[LAK on r2SCAN geometries] 4H-SiC:In (P63mc, [In] = 1.3×10²¹ cm⁻³, 2.78% of Si sites), neutral impurity under periodic boundary conditions, hexagonal-layer site surrounded by 4 C, site-symmetry group 3m, cell held at the undoped r2SCAN lattice, without spin-orbit coupling (remark: not checked against measurements; another form is close in energy, and other methods may prefer it; its carriers are neither clearly free nor bound; the valence band edge is ill-defined): calculated centre of gravity of the minority-spin impurity band in the band gap above the top of the valence band = 0.27 eV, calculated lower edge of the spin-down (minority) in-gap impurity band relative to EV = 0.02 eV, calculated height of the minority-spin in-gap dopant band top above the VB edge = 0.45 eV, occupied fraction of the minority-spin impurity band in the gap = 21 %, In character of the minority-spin in-gap impurity band = 15 %, in-gap IB weight on the NN atoms of In (minority spin, ↓) = 35 %
[B2GP-PLYP-D3(BJ)//ωB97X-D3(BJ)] gas-phase dissociative ionization e⁻ + BH2(NEt2) → BH2⁺ + NEt2 + 2 e⁻ (remark: not checked against measurements): 0 K thermochemical limit for the reaction = 13.75 eV
[r²SCAN] amorphous phase of In-Ga-Zn-O with 3:1:1 cation stoichiometry, O atom (bonded to 2 In and 2 Zn; 3.40 Å from the defect) at interstitial H (charge +1; as a hydroxyl; nearest metals Zn at 2.4 Å, Zn at 2.4 Å, In at 2.6 Å, Zn at 2.8 Å and Zn at 2.9 Å) (remark: not checked against measurements; a learned potential made the glass; without the cell's charged background, about 0.2 eV higher per unit of positive charge; with the core hole its sign may differ): initial-state O 1s core-level shift (CLS) from the mean O binding energy in the defect-free film = 0.07 eV, O 1s binding energy shift in the initial-state approximation, relative to the same atom without the defect = 0.26 eV
[HSE06 on r2SCAN geometries] amorphous phase of In-Ga-Zn-O with 2:3:1 cation stoichiometry, Ga atom (bonded to 4 O at 1.83 to 1.86 Å) (the higher in coupling of 2 such), pristine structure from quench run 1 (remark: such values missed their lab check; a learned potential made the glass): C_Q (e²qQ/h) of ⁷¹Ga = 10.9 MHz
[r2SCAN molecular dynamics] chlorine-terminated silicon (100) in the 2×1 reconstruction (one Cl at each end of every dimer), one impact of a neutral 5 eV Cl atom, incident along the normal, aimed at a point 0.1 Å from the highest Si atom, on a line that passes 0.75 Å from Cl 1.9 Å above the top and 0.10 Å from Si at the top, slab at 0 K, depths below the host's highest atom, negative above it (remark: one trajectory, not a mean): projectile kinetic energy at 1.3 fs = 5.22 eV, projectile kinetic energy at 13.1 fs = 5.25 eV, projectile kinetic energy at 24.9 fs = 5.12 eV, projectile kinetic energy at 37.4 fs = 3.49 eV, projectile kinetic energy at 44.2 fs = 1.86 eV, projectile kinetic energy at 60 fs = 1.02 eV
[HSE06] aluminium nitride, Cd dopant on an Al site (Cd_Al), defect charge of -1 (remark: from a small supercell, whose images affect the defect strongly): on-site force constant of Cd along the softest direction = 13.9 eV/Å², Cd self-force constant in the principal direction of intermediate stiffness = 14.4 eV/Å², maximum principal value of the onsite force-constant tensor Φii of the cadmium atom = 14.4 eV/Å²
[B3LYP-D4/C-PCM] first transition state in the aqueous cleavage of the Si-O bond of SiH2(OSiH3)-OSiH3 (a cluster model of hydrogen silsesquioxane) by HF with H3O⁺, 3 further explicit waters, etchant at 1 mol/L, its parts already together, associative path; at this point: Si-F forms and 2 H transfers: Si–O distance to the leaving group = 1.738 angstrom, abs(ν_imag) = 224 cm^-1, r(Si–F, forming) = 2.122 angstrom, angle of the bond being formed to the leaving-group bond = 176 degrees
[HSE06] InGaZnO4 (P2/m), N on O's site, with its cations ordered, on the O site with 2 Ga + 2 Zn neighbours at a mean 2.03 Å, net spin 2 μB at charge +1 and 1 μB at charge 0, in a metastable form at charge +1 (remark: one charge is never the lowest (negative U); such values missed their lab check): accepting-mode phonon energy ħΩ for charge state +1, along the +1/0 configuration coordinate = 27 meV, Franck–Condon shift dFC in charge state 0, from the geometry of charge state +1 = 0.84 eV, dimensionless Huang–Rhys coupling constant S for the defect relaxing in charge state 0 from its charge +1 geometry = 23, accepting-mode phonon energy ħΩ for charge state 0, along the +1/0 configuration coordinate = 30 meV, emission FWHM at 0 K for electron capture in charge state +1 = 0.46 eV
[RPBE//r2SCAN+rVV10] solid CuCl2 (C2/m), etch reaction CuCl2(s) + NH3(g) → CuCl2(NH3)(g) (remark: only r2SCAN+rVV10 has a lab check's verdict): ΔE_overall per atom removed = -0.32 eV
[rev-vdW-DF2] RuO4(ads) → RuO3(ads) + O(ads) on Ru(0001) at a Si precoverage of 11.8 nm⁻², 1.02 nm² surface supercell (remark: this method missed its lab check on clean surfaces' barriers; it may split as it lands; the layer has a lower arrangement that the search missed; the barrier may be too high, as the path starts above the reactants' lowest state; the saddle has no imaginary mode on a rigid slab; the surface itself rearranges; the layer rearranges into a lower form than its reference): ETS − EIS, with the adsorbed reactant as initial state = 0.39 eV
[HSE06 on r2SCAN geometries] amorphous In-Ga-Zn oxide (In:Ga:Zn = 5:1:6), O atom (bonded to 2 In and 1 Zn; 3.10 Å from the defect) at an O vacancy holding one H (charge +1; as H on metal; the missing O was bonded to 1 In, 1 Ga and 2 Zn; nearest metals Ga at 1.8 Å, Zn at 2.0 Å, In at 2.1 Å, Zn at 2.7 Å and Zn at 3.0 Å) (remark: such values missed their lab check; a learned potential made the glass): C_Q(¹⁷O) = 4.97 MHz
[r²SCAN] amorphous phase of In-Ga-Zn-O with 4:1:1 cation stoichiometry, O atom (neighbours In at 2.11 Å (which has 5 O), In at 2.15 Å (5 O), In at 2.19 Å (6 O); 2.65 Å from the defect) at an O vacancy holding one H (charge 0; as H on metal; the missing O was bonded to 3 In and 1 Zn; nearest metals In at 1.9 Å, Ga at 1.9 Å, In at 2.5 Å, In at 3.0 Å and Zn at 3.0 Å) (remark: not checked against measurements; a learned potential made the glass; the structure isn't a minimum in HSE06; it may ionize in a larger cell; this form is never the stable one in HSE06): isotropic component of the ¹⁷O hyperfine tensor = -35.0 MHz, principal ¹⁷O HFCC (smallest in magnitude) = -21.2 MHz, oxygen-17 principal hyperfine parameter A of intermediate magnitude = -21.4 MHz, oxygen-17 principal hyperfine parameter A of largest magnitude = -62.2 MHz
[r2SCAN+rVV10] CuCl(110), reaction Cu(NH2)* → Cu vacancy + Cu(NH2)(g) at a top Cu atom (originally bonded to 3 Cl), 1.60 nm² cell (remark: not checked against measurements; the whole slab distorted, so it may not be the real surface): energy required for desorption of the etch product = 3.73 eV
[r2SCAN with HSE06 band edges] alpha-aluminium oxide, vanadium dopant on an Al site (remark: less sure for a partly filled d or f shell; the host's gap may be too narrow; this method missed its lab check): (+2/+1) thermodynamic transition level above the valence band edge = 1.92 eV, (+2/+1) thermodynamic transition level below the conduction band edge = 6.19 eV, (+1/0) thermodynamic transition level above the valence band edge = 3.06 eV, (+1/0) thermodynamic transition level below the conduction band edge = 5.05 eV, (0/-1) thermodynamic transition level above the valence band edge = 5.22 eV, (0/-1) thermodynamic transition level below the conduction band edge = 2.89 eV
[optB88-vdW//rev-vdW-DF2] Ti(CH3CH(CH3)O)(NH) adsorbate on the (N,Ti)-terminated TiN(100) slab (remark: the same calculation in rev-vdW-DF2 missed its lab check): formation energy (reference states: Ti(s), CH4(g), H2O(g), NH3(g), H2(g)) = -0.43 eV
[r2SCAN+rVV10] supported Al_5 cluster on bare c-TaN(100) with a distorted substrate, most favorable adsorption geometry found, cluster unreacted with the surface (remark: this method missed its lab check; a larger cell may hold a lower, longer shape; the program warned about an electronic state; the slab's magnetism may be an artefact; a soft, vacancy-free slab, unlike the real crystal): detachment energy of one atom to an isolated adatom = 0.17 eV
[detailed balance with unit sticking on r2SCAN+rVV10//rev-vdW-DF2] SiH2F2 adsorbed on Si-terminated IrSi(011) (axes b < a < c) (remark: the same calculation in rev-vdW-DF2 missed its lab check on binding energies; some starts fell apart, so it may be short-lived): log10 of the desorption rate constant in s⁻¹ at 200 °C = 11.9, log10 of the desorption rate constant in s⁻¹ at 300 °C = 12.4, log10 of the desorption rate constant in s⁻¹ at 400 °C = 12.6
[HSE06-D3(BJ)//r2SCAN+rVV10] clean GaAs(001)-c(4×4)β surface, neutral In atom on Ga's site, surface cell area 1.28 nm² (remark: r2SCAN+rVV10 missed its lab check): segregation energy from the ninth atomic layer to the third atomic layer (negative if favourable) = -0.25 eV, segregation energy from the ninth atomic layer to the fifth atomic layer (negative if favourable) = -0.04 eV, segregation energy from the ninth atomic layer to the seventh atomic layer (negative if favourable) = -0.05 eV
[HSE06 on r2SCAN+rVV10 geometries] monoclinic (P21/c) ZrO2 with Gd on 6.25% of the cation sites, Sc on 6.25% of the cation sites and compensating vacancies on 3.12% of the O sites, stress-free, one quasi-random Zr28Gd2Sc2O62 cell (remark: not checked against measurements; a more distorted form of the stress-free polar phase is lower; 4f levels left out): highest occupied level relative to that of the polar Pca2_1 phase, aligned at the anions = -0.08 eV, ΔE_CBM vs polar Pca21 phase (anion alignment) = 0.14 eV
[HSE06] HfO2 on Si(001), O atom (bonded to 3 Hf at 2.10 to 2.14 Å; 3.4 Å from the defect's centre; 2.3 Å into the amorphous HfO2 from the interface) at a Si dangling bond (backed by three Si) with P in place of the Si (charge 0; 0.5 Å into the Si from the interface) in a stack (remark: one small model of the interface): oxygen partial atomic charge (IAO scheme, ground state) = -0.81 e
[RPBE//r2SCAN+rVV10] adsorbate-free Cu(111), reaction SiMe3(NMe2) → SiMe3* + NMe2* (dissociative adsorption), surface cell area 0.88 nm² (remark: not checked against measurements): E_ads before reaction (negative = bound) = 0.75 eV, energy of reaction, from isolated reactants to product = 1.72 eV
[HSE06 on r2SCAN+rVV10 geometries] non-polar orthorhombic (Pbcn) HfO2 with Cd on 6.25% of the cation sites and compensating vacancies on 3.12% of the O sites, stress-free, one quasi-random Hf30Cd2O62 cell (remark: not checked against measurements): highest occupied level relative to that of the polar Pca2_1 phase, aligned at the anions = -0.14 eV, ΔE_CBM vs polar Pca21 phase (anion alignment) = -0.27 eV
[DD-RSH-CAM] cubic BAs (F-43m), P on B's site: highest thermodynamically stable charge state = 2 e, lower end of the stable charge-state range = 0.00 e
[HSE06] cubic yttrium(III) oxide (Ia-3), N dopant on an O site (N_O), charge 0, spin 1/2, about C1 symmetry, nucleus: Y with 5 O at 2.22 to 2.33 Å and 1 N at 2.42 Å, 2.42 Å from the atom with the most spin: integrated spin magnetization in the atom's Voronoi volume = 0.038 electrons, l = 0 projected spin population in the atom's PAW sphere = 0.004 electrons, PAW-sphere p spin population of the atom = 0.038 electrons, Nd↑ − Nd↓ in the atom's PAW sphere = 0.031 electrons, atomic f spin population ρf (PAW sphere) = 0.009 electrons
[B2GP-PLYP-D3(BJ)//ωB97X-D3(BJ)] gas-phase dissociation EtPO3H2 → CH3CH2P(O)OH + OH, parent molecule: ethylphosphonic acid (remark: not checked against measurements): BDE at 0 K = 5.03 eV
[harmonic transition-state theory on rev-vdW-DF2] the reaction AlBr* + H* → Al* + HBr* on W(110) (remark: this method missed its lab check on barriers; probably too high; no saddle, and the path may rise further): base-10 logarithm of the per-site forward rate constant in s⁻¹ at 200 °C and unit coverages = -9.3, base-10 logarithm of the per-site forward rate constant in s⁻¹ at 300 °C and unit coverages = -5.1, base-10 logarithm of the per-site forward rate constant in s⁻¹ at 400 °C and unit coverages = -2.2, base-10 logarithm of the per-site reverse rate constant in s⁻¹ at 300 °C and unit coverages = 13.0
[DD-r2SCAN] zinc-blende SiGe (F-43m), Co dopant on a Si site (Co_Si), alloy with ordered site occupancies, energetically preferred defect structure taken separately for each charge (remark: not checked against measurements): (0/-1) thermodynamic transition level above the valence band edge = 0.36 eV, d(ET − EV)/dp, 0/-1 level = 6 meV/GPa, d(EC − ET)/dp, 0/-1 level = -22 meV/GPa
[rev-vdW-DF2] breakup of surface-bound CCN into adsorbed CN and a C adatom on the Si-terminated (011) face of PtSi (unit cell edges b < a < c) (remark: this method missed its lab check; the surface itself rearranges): ETS − EIS, with the adsorbed reactant as initial state = 2.14 eV
[PBEsol (partly with r2SCAN force constants) + T-matrix and Boltzmann transport] aluminium arsenide, Ti dopant on an Al site (Ti_Al), q = +1, defect density 1×10²⁰ cm⁻³, without phonon-carrier scattering (remark: the same calculation in r2SCAN missed its lab check on dopants that give free carriers; the defect's scattering is probably a little low): avg. phonon-defect relaxation rate 1/τ_def (f = 0.5 THz) = 0.051 ns⁻¹, avg. phonon-defect relaxation rate 1/τ_def (f = 1 THz) = 1.0 ns⁻¹, avg. phonon-defect relaxation rate 1/τ_def (f = 1.5 THz) = 7.0 ns⁻¹, avg. phonon-defect relaxation rate 1/τ_def (f = 2 THz) = 48 ns⁻¹, avg. phonon-defect relaxation rate 1/τ_def (f = 3 THz) = 58 ns⁻¹, avg. phonon-defect relaxation rate 1/τ_def (f = 4 THz) = 50 ns⁻¹
[r2SCAN+rVV10] MnCl2(10-14), reaction Mn(CO)* + 2 Cl* → Mn vacancy + MnCl2(CO)(g) at a top Mn atom (originally bonded to 5 Cl), 1.58 nm² cell (remark: not checked against measurements): energy required for desorption of the etch product = 2.84 eV
[r2SCAN-D4/SMD//B3LYP-D4] Ga–O bond cleavage in GaF2(H2O)-OGa(OH)2(H2O) (a cluster model of Ga2O3) by HF together with H3O⁺ in aqueous solution, 3 more waters included explicitly, 1 mol dm⁻³ etchant with its components already associated, metal first takes up the new ligand (remark: this method missed its lab check; includes the metal's uptake of water; the metal may hold too few waters; forms with a further bridge, which can be much lower, were left out): free energy of the pre-reaction complex with respect to the isolated reactants at 25 °C = -38.5 kJ/mol, free energy of TS1 (Ga–F formation with H transfer) relative to the isolated reactants at 25 °C = -10.6 kJ/mol, Gibbs free energy of the intermediate (bond intact, new non-water ligand on the metal) relative to the separated reactants at 25 °C = -63.5 kJ/mol, relative free energy of TS2 at 25 °C (Ga-O cleavage, separated reactants taken as zero) = -22.3 kJ/mol, G(product complex) − G(separated reactants) at 25 °C = -40.7 kJ/mol
[PBE0-D3(BJ)//ωB97X-D3(BJ)] AlH(OH2)⁺ formation from gas-phase AlH2(OH2) (e⁻ + AlH2(OH2) → AlH(OH2)⁺ + H + 2e⁻) (remark: not checked against measurements): 0 K thermochemical limit for the reaction = 9.05 eV